Task: estimate the transition-state theory on r²SCAN+rVV10 with rev-vdW-DF2's prefactor result for a single Zn adatom on clean RuAl(110) (remark: this method missed its lab check on barriers; the program warned about an electronic state; the slab's magnetism may be an artefact).
Answer: rate per path of hopping in the second easiest direction (25 °C) 160 s⁻¹, rate per path of hopping in the second easiest direction (100 °C) 17000 s⁻¹, rate per path of hopping in the second easiest direction (250 °C) 3.6e+06 s⁻¹ and rate per path of hopping in the second easiest direction (400 °C) 7e+07 s⁻¹

Q: What does transition-state theory on RPBE with r²SCAN+rVV10's prefactor give for a single zirconium atom on the (110) face of copper (remark: the same calculation in r2SCAN+rVV10 missed its lab check on barriers; the adatom is metastable, as it's lower once it enters or rearranges the surface)?
A: The rate per path of hopping in the second easiest direction (25 °C) is 9.2e-18 s⁻¹, the rate per path of hopping in the second easiest direction (100 °C) is 8e-12 s⁻¹, the rate per path of hopping in the second easiest direction (250 °C) is 4.7e-05 s⁻¹ and the rate per path of hopping in the second easiest direction (400 °C) is 0.27 s⁻¹.

Task: estimate the transition-state theory on RPBE with r²SCAN+rVV10's prefactor result for a single chromium atom on the (110) face of aluminum (remark: the same calculation in r2SCAN+rVV10 missed its lab check on barriers; the adatom is metastable, as it's lower once it enters or rearranges the surface).
Answer: rate per path of hopping in the second easiest direction (25 °C) 1.3e-07 s⁻¹, rate per path of hopping in the second easiest direction (100 °C) 0.0012 s⁻¹, rate per path of hopping in the second easiest direction (250 °C) 36 s⁻¹ and rate per path of hopping in the second easiest direction (400 °C) 11000 s⁻¹

Q: What does transition-state theory on rev-vdW-DF2 with r²SCAN+rVV10's prefactor give for a single Cr adatom on clean GaN(10-10) (remark: the same calculation in r2SCAN+rVV10 missed its lab check on barriers; the adatom is metastable, as it's lower once it enters or rearranges the surface; assumes that the spin changes freely along the path)?
A: The rate per path of hopping in the second easiest direction (25 °C) is 6.2e-11 s⁻¹, the rate per path of hopping in the second easiest direction (100 °C) is 2.8e-06 s⁻¹, the rate per path of hopping in the second easiest direction (250 °C) is 0.56 s⁻¹ and the rate per path of hopping in the second easiest direction (400 °C) is 490 s⁻¹.

Q: What does transition-state theory on RPBE with r²SCAN+rVV10's prefactor give for a single silicon atom on the (211) face of molybdenum (remark: the same calculation in r2SCAN+rVV10 missed its lab check on barriers)?
A: The rate per path of hopping in the second easiest direction (25 °C) is 1.8e-17 s⁻¹, the rate per path of hopping in the second easiest direction (100 °C) is 1.5e-11 s⁻¹, the rate per path of hopping in the second easiest direction (250 °C) is 8.1e-05 s⁻¹ and the rate per path of hopping in the second easiest direction (400 °C) is 0.44 s⁻¹.

Q: What does transition-state theory on r²SCAN+rVV10 with PBEsol's prefactor give for a single carbon atom on the (211) face of tungsten (remark: this method missed its lab check on barriers; the program warned about an electronic state; the slab's magnetism may be an artefact)?
A: The rate per path of hopping in the second easiest direction (25 °C) is 2.7e-05 s⁻¹, the rate per path of hopping in the second easiest direction (100 °C) is 0.089 s⁻¹, the rate per path of hopping in the second easiest direction (250 °C) is 890 s⁻¹ and the rate per path of hopping in the second easiest direction (400 °C) is 150000 s⁻¹.